crystal & symmetry & case & method & remark & result \\
\hline
near-interface V_N in a SiO$_{2}$/Si$_{3}$N$_{4}$ stack & - & 6.2 Å deep in the a-Si$_{3}$N$_{4}$ layer measured from interface 2, bonded to 3 Si & HSE06 & one site in one model & net magnetic moment (spin only) in charge state +3 0.00 μ_B; closest Si–Si distance across the vacancy at charge +3 3.31 Å \\
gas-phase reaction PH2(OtBu) → PH2 + OtBu & - & - & PBE0-D3(BJ) & not checked against measurements & DH_298 (bond dissociation enthalpy) 312.4 kJ mol⁻¹; entropy of reaction at 298 K and 1 bar 171 J/(mol K) \\
a-In–Ga–Zn–O with cation ratio In:Ga:Zn = 4:1:1 & - & O atom (bonded to 1 In, 1 Ga and 1 Zn at 1.83 to 2.10 Å), quenched, defect-free, sample ID 3 & r²SCAN with semicore states & such values missed their lab check; a learned potential made the glass & ¹⁷O quadrupolar coupling constant C_Q 4.78 MHz \\
amorphous SiO2 between W(110) electrodes with 1.8 more O per nm² & - & O atom (bonded to 3 W at 2.00 to 2.12 Å; 1.1 Å outside the electrode's outer plane) in a stack & LAK ΔSCF on r²SCAN geometries & atoms' shifts narrowly missed their lab check; one small model of the interface; the stack has a lower, rebuilt form; the oxide's binding energies are probably too high & E$_{B}$(O 1s) relative to E$_{F}$, calibrated to one measured peak 530.46 eV \\
reaction [ZrF(OH)(H$_{2}$O)$_{6}$]²⁺ + HF ⇌ [ZrF$_{2}$(H$_{2}$O)$_{6}$]²⁺ + H$_{2}$O in aqueous solution & - & - & r²SCAN-D4/SMD//B3LYP-D4 with 12 explicit outer waters & not checked against measurements, and ωB97M-V/SMD's mean absolute error on binding constants is 1.8 log units & logarithm of the equilibrium constant (log_10 K) at 25 °C 6.8 \\
wurtzite GaN & P63mc & interstitial O, net spin 1 μB at charge -1 and 0 μB at charge -2, in a metastable form at charge -2 & r²SCAN & one charge is never the lowest (negative U); this method missed its lab check & ε(1−/2−) − E$_{v}$ 2.05 eV; E$_{c}$ − ε(1−/2−) 0.31 eV \\
aqueous reaction H13FSi9 (SMILES F[Si]12[SiH2][SiH]3[SiH2][SiH]([SiH2][SiH]1[SiH2]3)[SiH2]2) + H2O2 → H13FOSi9 (SMILES F[Si]12O[SiH2][SiH]3[SiH2][SiH]([SiH2][SiH]1[SiH2]3)[SiH2]2) + H2O & - & 1 mol dm⁻³ in pure water, undissociated forms, no explicit solvent & ωB97M-V/SMD//B3LYP-D4 & checked against only a few measurements & Δ$_{r}$G(25 °C) -507.9 kJ mol⁻¹; reaction energy (electronic, no ZPE or thermal corrections) -524.8 kJ mol⁻¹ \\
SiF3CH3 adsorbed on Si-terminated TaSi2(10-12) & - & - & detailed balance with unit sticking on r²SCAN+rVV10//rev-vdW-DF2 & the same calculation in rev-vdW-DF2 missed its lab check on binding energies & log10 of the thermal desorption rate constant k$_{des}$ in s⁻¹ at 200 °C 12.3; log10 of the thermal desorption rate constant k$_{des}$ in s⁻¹ at 300 °C 12.7; log10 of the thermal desorption rate constant k$_{des}$ in s⁻¹ at 400 °C 13.0 \\
interstitial H in a-InGaZnO$_{4}$ cooled at a rate of 3 K ps⁻¹ & - & mean across sites & HSE06 (relaxed in HSE06) & a learned potential made the glass; probably too shallow; leaves out levels buried in the valence band, so may be too shallow & filled Kohn-Sham level of H relative to the conduction band minimum, charge -1 -1.99 eV \\
layered hexagonal (held flat) AlN with Ca on 4.17% of the cation sites and Ti on 4.17% of the cation sites & - & stress-free, one quasi-random Al44Ca2Ti2N48 cell & r²SCAN+rVV10 & - & ECN(N) 4.6; average bond distance of N to its bonded neighbors 1.957 Å \\
a-In–Ga–Zn–O with cation ratio In:Ga:Zn = 4:2:3 & - & In atom (bonded to 4 O; 3.99 Å from the defect) at an O vacancy holding one H (charge -1; as H on metal; the missing O was bonded to 2 In and 1 Ga; nearest metals In at 1.9 Å, In at 2.1 Å, Ga at 2.9 Å, In at 3.1 Å and Ga at 3.2 Å) & r²SCAN & not checked against measurements; a learned potential made the glass; it may ionize in a larger cell; metals trap two of the electrons, and in HSE06 such forms are almost never as stable as charge +1; includes a lasting rearrangement of the glass; without the cell's charged background, about 0.2 eV higher per unit of positive charge; with the core hole its sign may differ & initial-state chemical shift of the In 1s binding energy from its mean in the defect-free film 0.33 eV; initial-state In 1s core-level binding energy shift relative to the same atom in the defect-free structure -0.03 eV \\
single adatom of F on a one-layer-thick WSe$_{2}$ sheet & - & - & PBEsol & the same calculation in r2SCAN+rVV10 missed its lab check on barriers & hopping diffusion barrier E$_{hop}$ along the lowest-barrier direction 0.092 eV \\
Al(NMe2)3 adsorbed on bare Mo(110) & - & coverage 0.89 per nm², intact & r²SCAN+rVV10 & some Bader basins are ill defined & Bader charge on the adsorbate (net, positive for electron loss) -0.30 e \\
polar Pca2₁ phase of Hf$_{0.5}$Zr$_{0.5}$O$_{2}$ with 6.25 cat.% Gd and compensating vacancies on 1.56% of O sites & - & in-plane lattice fixed to the polar phase's (001) plane at +1% biaxial strain, most stable orientation of this phase, one Hf$_{15}$Zr$_{15}$Gd$_{2}$O$_{63}$ special quasirandom structure & r²SCAN & not checked against measurements & ΔE relative to the polar Pca2_1 film -5.4 meV per formula unit \\
Si(100)-(2×1), with one OH and one H on each dimer, and every OH on the same side of the row & - & surface O atom (bonded to H and Si, and to Hf of the adsorbate; level with the adsorbate-free surface's top heavy atom; one of 2 alike) beside intact adsorbed HfF4, coverage 0.85 per nm² & r²SCAN on r²SCAN+rVV10 geometries & - & O Bader charge (ground state) -1.44 e; Q$_{Bader}$ of O (final state, incl. core-hole charge) -0.94 e; range (max − min) of O 1s shifts over like atoms in the initial-state approximation 0.05 eV \\
substitutional Mo at the Si site 0.6 Å below the Co/Si-terminated CoSi(100) surface & - & - & BEEF-vdW on rescaled rev-vdW-DF2 geometries & the same calculation in rev-vdW-DF2 missed its lab check on pure metals; the clean slab may be magnetic & Mo-for-Si substitution energy vs. solid molybdenum and silicon 1.59 eV \\
gaseous trimethoxyborane (B(OMe)3) & - & C atom (bonded to 3 H and O; one of 3 alike), isolated molecule & HSE06 ΔSCF on r²SCAN+rVV10 geometries & - & C 1s core-electron binding energy (CEBE) relative to vacuum after calibration to a single measured line 292.23 eV; XPS chemical shift of C 1s vs. C bonded to 4 H in CH$_{4}$(g) 1.39 eV \\
hexagonal BLi & P6$_{3}$/mmc, hexagonal & after r2SCAN structural relaxation & PBEsol + Boltzmann transport with a constant mean free path & the same calculation in r2SCAN missed its lab check; the lattice has imaginary phonons at 295 K in one or more functionals; the mean Hall coefficient's sign depends on the scattering that is assumed; so anisotropic that a polycrystal's value can lie far from the mean & ordinary low-field Hall coefficient R$_{H}$ for B ∥ a at 295 K (negative for electrons) -5.71 ×10⁻¹⁰ m³/C; low-field ordinary Hall coefficient R$_{H}$ at 295 K for B ∥ c -0.229 ×10⁻¹⁰ m³/C; ordinary Hall coefficient R$_{0}$ in the weak-field limit at 295 K, averaged over directions (negative for electron-like carriers) -3.88 ×10⁻¹⁰ m³/C \\
gas-phase silylation Mo((CH3)3CN)2(N(CH3)2)2 + Si2H6 → Mo((CH3)3CN)2(N(CH3)2)(SiH3) + SiH3N(CH3)2 & - & - & transition-state theory with Eckart tunneling on ωB97M-V//ωB97X-D3(BJ) & not checked against measurements & log10 rate constant (cm3 molecule-1 s-1, 100 °C, high-P limit) -27.7; log10 rate constant (cm3 molecule-1 s-1, 200 °C, high-P limit) -25.5; log10 rate constant (cm3 molecule-1 s-1, 300 °C, high-P limit) -24.0; log10 rate constant (cm3 molecule-1 s-1, 400 °C, high-P limit) -22.9 \\
the reaction Ti(HCl)(NH2)Cl* → Ti(NH2)Cl* + HCl* on N/Ti-terminated TiN(100) & - & - & rev-vdW-DF2 & freeing the products takes more than this barrier; a reactant or product has no intact minimum; further bonds break past the saddle & Ti-Cl separation at the saddle point for the dissociating bond 3.39 Å; imaginary frequency of the transition state (magnitude, rigid slab) 29 cm^-1; net adsorbate charge at the transition state from Bader analysis -0.10 e; ZPE(TS) − ZPE(reactant state) 0.00 eV \\
reaction of gaseous IrF$_{6}$ with 3/2 Al(CH$_{3}$)$_{3}$(g) to give solid IrAl, 1/2 AlF$_{3}$(g) and 9/2 CH$_{3}$F(g) & - & - & RPBE//rev-vdW-DF2 & this method missed its lab check, putting depositions too far uphill & electronic energy change of the reaction, ΔE -7.28 eV; Gibbs free energy change at 200 °C for gaseous reactants and products each at 1 bar -8.41 eV; Gibbs free energy change at 300 °C for gaseous reactants and products each at 1 bar -8.67 eV; Gibbs free energy change at 400 °C for gaseous reactants and products each at 1 bar -8.92 eV \\
AlCl3 adsorbed on bare α-Al2O3(1-102) & - & coverage 0.82 per nm², intact & rev-vdW-DF2//r²SCAN+rVV10 & not checked against measurements & adsorption energy per half Al$_{2}$Cl$_{6}$ molecule consumed, free Al$_{2}$Cl$_{6}$ as reference -2.61 eV \\
C & Fd-3m & O on C's site next to a vacancy of C, charge 0, spin 1, about C3v symmetry, nucleus: C with 4 C at 1.53 to 1.55 Å, 2.44 Å from the atom with the most spin, mean of 3 alike & HSE06 & - & ¹³C hyperfine tensor eigenvalue with the smallest absolute value 11.5 MHz; principal ¹³C hyperfine coupling constant of intermediate magnitude 11.7 MHz; A(¹³C) principal value (largest in magnitude) 17.0 MHz; core spin-polarisation contribution to the ¹³C Fermi contact term -1.63 MHz \\
Al-doped rutile TiO$_{2}$ with 2 Al replacing Ti and 1 O vacancy per 16 formula units & - & lowest-energy configuration found, (001) film under +2% biaxial strain, space group Cm, ideal rutile axes with a ≤ b & r²SCAN+rVV10 & not checked against measurements; the rutile cell can't hold a distortion that may lower it & cell length a 4.660 Å; cell parameter along the b axis 4.660 Å; lattice constant c 2.908 Å; V$_{f}$.u. 31.57 Å3; max. cell-angle deviation from 90° 1.1 deg \\
gaseous Fe(CO)3(PH3)⁻ & - & anion of: tricarbonyl(phosphine)iron & ωB97M-V//ωB97X-D3(BJ) & - & ground-state multiplicity 2 \\
hydrogenated amorphous carbon (a-C:H, 36 at.% H, C$_{96}$H$_{54}$ cell) & - & reaction C=C + H2O → C(OH)-CH of one molecule with one C=C bond, at one 1.34 Å bond picked for a low transition state, with the attacked C bonded to 3 C, and the double bond's other C to 1 H and 2 C at angles of 116° and 128° to the bond & rev-vdW-DF2 on r²SCAN+rVV10 geometries & the same calculation in r2SCAN+rVV10 missed its lab check on reaction energies; the glass is a bond-switching model & reaction energy ΔE referenced to the isolated molecule and the bare glass, negative if favorable -0.46 eV \\
pristine InP(110) & - & surface In atom (bonded to 3 P, and to O of the adsorbate; 0.5 Å below the adsorbate-free surface's top heavy atom) beside intact adsorbed EtOH, coverage = 0.68/nm2 & r²SCAN ΔSCF on r²SCAN+rVV10 geometries & its lab check passed, but had no case like this & ΔBE(In 3d5/2) vs. the substrate peak 0.11 eV; initial-state part of BE(In 3d5/2) − BE(substrate In 3d5/2) -0.15 eV; final-state relaxation term in BE(In 3d5/2) − BE(substrate In 3d5/2) 0.26 eV \\
an O vacancy with added NH near the interface of amorphous SiO2 on amorphous InGaZnO4 (model 2) & - & 5.7 Å into the amorphous SiO2 from interface 1 & r²SCAN & one site in one model; shallow levels aren't counted & stable charge state q for any E$_{F}$ in the a-InGaZnO$_{4}$ gap 0.00 e \\
[MoO$_{4}$]2- + C$_{2}$H$_{2}$O$_{4}$ = [MoO$_{3}$(C$_{2}$O$_{4}$)]2- + H$_{2}$O (aqueous) & - & ligand, in any protonation state: oxalate & PBE0-D3(BJ)/SMD//B3LYP-D4 with no outer waters & not checked against measurements, and ωB97M-V/SMD's mean absolute error on binding constants is 8.1 log units & logarithm of the equilibrium constant (log_10 K) at 25 °C 13.0 \\
orthorhombic B$_{2}$CoW$_{2}$ & Immm, orthorhombic & - & TASK & not checked against measurements & Fermi surface area (both spin channels included) 28.8 Å⁻²; Fermi velocity averaged over the Fermi surface 4.54 ×10⁵ m/s; DOS at E$_{F}$ 0.457 states/(eV atom) \\
zincite (OZn) & - & O-site N adjacent to a vacant O site, charge +2, spin 1/2, about Cs symmetry, nucleus: N with 4 Zn at 1.88 to 2.07 Å, part of the defect and with the most spin & DD-PBE0 on HSE06 geometries & - & a$_{iso}$(¹⁴N) 19.7 MHz; dipolar hyperfine coupling T of ¹⁴N (A∥ = A$_{iso}$ + 2T) 31.6 MHz; ¹⁴N quadrupole coupling constant e²qQ/h 5.13 MHz; integrated spin magnetization in the atom's Voronoi volume 0.684 electrons \\
amorphous Ga-Zn mixed oxide with a molar Ga-to-Zn ratio of 1:2 & - & Zn atom (neighbours O at 1.94, 1.94, 1.99 and 2.14 Å; nearest metal Ga at 2.80 Å; 3.04 Å from the defect) at an O vacancy holding one H (charge 0; as H on metal; the missing O was bonded to 1 Ga and 2 Zn; nearest metals Ga at 1.8 Å, Zn at 1.9 Å, Zn at 2.1 Å, Zn at 3.0 Å and Ga at 3.4 Å) & r²SCAN & not checked against measurements; a learned potential made the glass; the isotropic part lacks core polarization; this form is never the stable one in HSE06 & contact hyperfine coupling to the Zn-67 nucleus 9.6 MHz; smallest-magnitude principal value of the ⁶⁷Zn hyperfine tensor 8.6 MHz; principal value of A(⁶⁷Zn) with the second-largest magnitude 8.9 MHz; principal ⁶⁷Zn hyperfine coupling constant of largest magnitude 11.3 MHz \\